Calculated properties

| compound | case | method | remark | log₁₀ of the forward rate constant kf (s⁻¹) at 200 °C | log₁₀ of the forward rate constant kf (s⁻¹) at 300 °C | log₁₀ of the forward rate constant kf (s⁻¹) at 400 °C | log10 of the reverse reaction rate per site in s⁻¹ at unit coverages and 300 °C |
|---|---|---|---|---|---|---|---|
| the reaction Al(N(CH3)2)(Me-amd)* → Al(N(CH3)2)* + Me-amd* on Al/Ir-terminated IrAl(110) | Me-amd: N,N'-dimethylacetamidinate | harmonic transition-state theory on r2SCAN+rVV10//rev-vdW-DF2 | the same calculation in rev-vdW-DF2 missed its lab check on barriers; DFT didn't follow the whole path | 2.2 | 3.9 | 5.1 | 7.0 |